{"compound": "clean Ru(0001)", "system": "W atom (in F5W; bonded to 5 F, and to Ru of the surface) of the adsorbed product of the step WF6 → WF5* + F*, surface coverage 0.99 nm⁻²", "method": "PBEsol ΔSCF on r2SCAN+rVV10 geometries", "remark": "its lab check passed, but had no case like this; its calibration, in a metal, may not carry over; the product may have lower forms; less sure for a transition metal in a compound", "tungsten 4f7/2 electron binding energy below the Fermi level after calibration against a single experimental peak [eV]": 33.51}
{"compound": "h-BN-like bulk Al0.75Sc0.25N (layers kept flat) with 12.5% of the cations replaced by Be and 4.17% of the N atoms removed for charge compensation", "system": "cell and ions relaxed to zero stress, single Al30Sc12Be6N46 SQS cell", "method": "DFT (PBEsol)", "remark": "not checked against measurements", "E − Ewz [meV per formula unit]": 67.4}
{"compound": "B-for-W substitution in amorphous W2N", "system": "site average", "method": "PBEsol on r2SCAN geometries", "remark": "not checked against measurements; a learned potential made the glass; some hops end in hardly any well; some hops don't start from their lowest state; sites were chosen for an easy hop of the host's atom", "ΔE‡ for the hop into a neighboring W vacancy [eV]": 1.64}
{"compound": "O/NiAl(110) with 4.3 O atoms nm⁻² adsorbed on the originally clean surface", "system": "removal of one surface atom as Ni(g), surface area of 0.92 nm² per cell", "method": "r2SCAN+rVV10", "remark": "not checked against measurements; an upper bound", "removal energy of the most easily removed site found, with surface species providing any ligands [eV]": 5.51}
{"compound": "thermal atomic layer deposition of PtSi on the silicon-terminated PtSi(011) surface (lattice parameters b < a < c) from PtF6 followed by Si2Cl6 and then H2", "system": "doses: 10 Pa for 2 s then 100 Pa for 10 s then 100 Pa for 10 s, with 5 s purges", "method": "a mean-field microkinetic model on RPBE//rev-vdW-DF2 (worse than guessing on published processes)", "remark": "this model missed its lab check; saturation is unsure, as dense layers rebuild the surface; no growth of PtSi; that may be false, as this functional puts deposition too far uphill", "net growth per cycle (GPC) of Pt at 100 °C [atoms/nm²]": 0.00, "net growth per cycle (GPC) of Si at 100 °C [atoms/nm²]": 0.00, "net growth per cycle (GPC) of Pt at 200 °C [atoms/nm²]": 0.00, "net growth per cycle (GPC) of Si at 200 °C [atoms/nm²]": 0.00}
{"compound": "clean W(110)", "system": "reaction HfCl4 → HfCl3* + Cl* at a full inhibitor layer of CF3COOH (bound by CF3COOH → C2OF3* + O* + ½ H2; 3.4 per nm²), less one molecule per cell,, A = 1.48 nm² per cell", "method": "rev-vdW-DF2//r2SCAN+rVV10", "remark": "not checked against measurements", "reaction energy before product desorption, relative to the separated reactants [eV]": -1.76}
{"compound": "SiFI(ads) → SiI(ads) + F(ads) on C54-TiSi2(131) (Si/Ti termination, a < b < c)", "method": "harmonic transition-state theory on rev-vdW-DF2", "remark": "this method missed its lab check on barriers; the surface itself rearranges", "base-10 logarithm of the per-site reverse rate constant in s⁻¹ at 300 °C and unit coverages": 11.8}
{"compound": "two-atom system of uncharged Mn and Mo in free space", "system": "lowest state found, classical two-body scattering using the repulsive portion of V(R), COM collision energy", "method": "scalar-relativistic r2SCAN", "remark": "not checked against measurements", "momentum-transfer cross section at 100 eV [Å²]": 3.51, "momentum-transfer cross section at 300 eV [Å²]": 2.31, "momentum-transfer cross section at 1000 eV [Å²]": 1.35, "momentum-transfer cross section at 3000 eV [Å²]": 0.704}
{"compound": "ZrCp(NMe2)3 adsorbed on Ir(111), with a quarter layer of O in fcc hollows (2×2)", "system": "non-dissociative adsorption, θ = 0.98 nm⁻²", "method": "r2SCAN+rVV10", "shortest adsorbate–surface Zr–O distance [Å]": 2.29, "shortest adsorbate–surface H–Ir distance [Å]": 1.72, "largest change in d(C–H) from the free to the adsorbed molecule [Å]": 0.187, "largest change in d(Zr–N) from the free to the adsorbed molecule [Å]": 0.164, "largest change in d(C–N) from the free to the adsorbed molecule [Å]": -0.096}
{"compound": "near-interface Si dangling bond backed by three N, Si3N4 on the polar faces of Al0.25Ga0.75N", "system": "1.0 Å into the amorphous Si3N4 from interface 2, the N face, (000-1), of Al0.25Ga0.75N against Si3N4, total charge 0, reaction: Si• + H2 → Si-H + H", "method": "RPBE", "remark": "one path at one site in one model; not checked against measurements", "ΔE‡ (forward) [eV]": 0.64}
{"compound": "a-In–Ga–Zn–O with cation ratio In:Ga:Zn = 3:1:1", "system": "O atom (bonded to 3 In; 2.72 Å from the defect) at interstitial H (charge -1; as H on metal; nearest metals In at 2.0 Å, In at 2.0 Å, In at 2.8 Å, In at 2.9 Å and In at 3.0 Å)", "method": "DFT (r2SCAN)", "remark": "such values missed their lab check; a learned potential made the glass; usually not the lowest form at this charge; includes a lasting rearrangement of the glass", "C_Q (e²qQ/h) of ¹⁷O [MHz]": 5.69, "electric-field-gradient (EFG) asymmetry η": 0.66}
{"compound": "HfO2(-111) (monoclinic, clean surface)", "system": "Hf atom (bonded to 3 N and 5 C, and to 2 O of the surface) of intact adsorbed HfCp(NMe2)3, surface coverage 0.76 nm⁻²", "method": "HSE06 ΔSCF on r2SCAN+rVV10 geometries", "remark": "not checked against measurements; less sure for a transition metal in a compound", "Hf 4f7/2 core-level shift relative to Hf bonded to 3 N and 5 C in gas-phase HfCp(NMe2)3 [eV]": 0.73}
{"compound": "F on O's site in amorphous In-Zn oxide (In:Zn = 1:2)", "system": "at an O site originally bonded to Zn at 1.99 Å, In at 2.17 Å, In at 2.19 Å, In at 2.35 Å, Fermi level at the conduction band minimum, against ½F2 and ½O2", "method": "DFT (r2SCAN)", "remark": "a learned potential made the glass; not checked against measurements; one site in one model; in a larger cell the conduction band may take its electrons", "formation energy of the defect in the -1 charge state [eV]": 1.48}
{"compound": "dried amorphous SiO2 substrate with exposed, strained silicon sites and 1.4 × 10¹⁴ free OH groups per cm²", "system": "C atom (bonded to H and 2 O) of intact adsorbed HCOOH, surface coverage 0.69 nm⁻²", "method": "HSE06 ΔSCF on r2SCAN+rVV10 geometries", "remark": "not checked against measurements; one small patch, and a learned potential made the glass; the surface is metastable, as it has a lower form; at best metastable, as a reacted form is lower; less sure, as electrons probably drifted into a level that the hole pulls down", "ΔBE(C 1s) vs. C bonded to H and 2 O in HCOOH(g) [eV]": 1.17}
{"compound": "reaction of water with SiH2(SiH3)-Br (a cluster model for silicon previously etched with a halogen) that breaks the Si-Br bond in aqueous solution", "system": "+3 explicit H2O, pure H2O, associative", "method": "ωB97M-V/SMD//B3LYP-D4", "remark": "this method missed its lab check; rough, as its top isn't a saddle", "Gibbs free energy barrier at 25 °C (largest rise from the reactants or any preceding minimum) [kJ/mol]": 24.5, "log10 of the per-bond transition state theory rate in s⁻¹ at 25 °C in pure H2O": 8.5}
{"compound": "a-In–Ga–Zn–O with cation ratio In:Ga:Zn = 2:2:1", "system": "O atom (bonded to 1 In and 2 Ga; 3.84 Å from the defect) at interstitial H (charge -1; as H on metal; nearest metals In at 1.7 Å, Ga at 2.5 Å, Ga at 2.6 Å, Zn at 3.2 Å and Ga at 3.3 Å)", "method": "DFT (r2SCAN)", "remark": "not checked against measurements; a learned potential made the glass; usually not the lowest form at this charge; includes a lasting rearrangement of the glass; without the cell's charged background, about 0.2 eV higher per unit of positive charge; with the core hole its sign may differ", "O 1s BE shift (initial state only) vs. mean O BE of the defect-free film [eV]": 0.18, "initial-state ΔBE(O 1s) vs. the same atom without the defect [eV]": -0.12}